Computed values

HSE06 on r²SCAN+rVV10 geometries gives antipolar orthorhombic (Pbca) ZrO2 doped with 3.12 cat.% Sr, charge-compensated by oxygen vacancies on 1.56% of the O sites (clamped to the polar phase's (111) plane at +2% biaxial strain, in its own lowest orientation, one quasi-random Zr31SrO63 cell) (remark: not checked against measurements) a top of the occupied states relative to that of the polar orthorhombic Pca2_1 film, anion-aligned of -0.05 eV and a CBM relative to the polar Pca21 film's CBM, anion-aligned of 0.14 eV.
HSE06 on r²SCAN+rVV10 geometries gives non-polar orthorhombic Hf0.5Zr0.5O2 (space group Pbcn) doped with 6.25 cat.% Sc and charge-balanced by oxygen vacancies on 1.56% of oxygen sites (clamped to the polar phase's (001) plane at -2% biaxial strain, in its own lowest orientation, one quasi-random Hf15Zr15Sc2O63 cell) (remark: not checked against measurements) a top of the occupied states relative to that of the polar orthorhombic Pca2_1 film, anion-aligned of -0.41 eV and a CBM relative to the polar Pca21 film's CBM, anion-aligned of -0.09 eV.